Simulation summary

Calculations on an added O atom (bonded to 1 Si at 1.63 Å; 0.7 Å into the amorphous SiO2 from the interface) at a Si dangling bond (backed by two N and one O) with added O (charge 0; spin moment 1 μB; at the interface) in a stack of SiO₂/Si₃N₄ interface with HSE06 (remark: one small model of the interface; a lower structure may be missing) yield a ground-state intrinsic atomic orbital charge q_IAO of O of -0.52 e.
With HSE06, we obtain for an O atom (bonded to 2 Al at 1.75 to 1.76 Å and 1 Ga at 1.94 Å; 3.9 Å from the defect's centre; 1.2 Å into the amorphous Al2O3 from the interface) at an O vacancy with 2 N in place of 2 O beside it (charge +2; 0.8 Å into the amorphous InGaZnO4 from the interface) in a stack of amorphous Al2O3 on amorphous InGaZnO4 (remark: one small model of the interface; includes a wider rearrangement of the stack) a ground-state intrinsic atomic orbital charge q_IAO of O of -0.86 e.
With HSE06, we obtain for an O atom (bonded to 1 H at 0.97 Å and 3 Al at 1.97 to 2.02 Å; bonded to the added H; 0.9 Å into the amorphous Al2O3 from the interface) at interstitial H (charge +1; 0.5 Å into the amorphous Al2O3 from the interface) in a stack of amorphous Al2O3 on β-Ga2O3(-201) (remark: one small model of the interface; the glass has partly ordered) a ground-state intrinsic atomic orbital charge q_IAO of O of -0.72 e.
Calculations on an O atom (bonded to 1 Si at 1.59 Å and 1 Hf at 2.08 Å with an angle of 143°; 3.4 Å from the defect's centre; 1.0 Å into the amorphous HfO2 from the interface) at a Si dangling bond (backed by two Si and one O) with P in place of the Si (charge -2; 0.4 Å into the Si from the interface) in a stack of HfO₂ on (001)-oriented Si with HSE06 (remark: one small model of the interface; includes a wider rearrangement of the stack) yield a ground-state intrinsic atomic orbital charge q_IAO of O of -0.86 e.
With HSE06, we obtain for an O atom (bonded to 2 Si at 1.61 to 1.62 Å with an angle of 146°; 5.2 Å from the defect's centre; 6.0 Å into the amorphous SiO2 from the other interface) at an O vacancy (charge 0; 4.6 Å into the amorphous SiO2 from the interface) in a stack of 4H-SiC(1-100)/SiO₂ interface structure (remark: one small model of the interface) a ground-state intrinsic atomic orbital charge q_IAO of O of -0.93 e.
With HSE06, we obtain for an O atom (bonded to 2 Si at 1.62 to 1.64 Å with an angle of 132°; 4.2 Å from the defect's centre; 0.9 Å into the amorphous SiO2 from the Si0.75Ge0.25/SiO2 interface at the channel's upper face) at a Si vacancy with added 2 H (charge 0; 2.5 Å into the Si0.75Ge0.25 from the Si0.75Ge0.25/SiO2 interface at the channel's upper face) in a stack of HfO2/SiO2 on Si0.75Ge0.25(001) strained to Si (remark: one small model of the interface; the alloy is an ordered stand-in) a ground-state intrinsic atomic orbital charge q_IAO of O of -0.91 e.
Calculations on an O atom (bonded to 2 Si at 1.61 to 1.62 Å with an angle of 136°; 6.1 Å into the amorphous SiO2 from the interface) in a stack of SiO₂ (amorphous) on Ga₂O₃(001) (β phase) with HSE06 (remark: one small model of the interface) yield a ground-state intrinsic atomic orbital charge q_IAO of O of -0.91 e.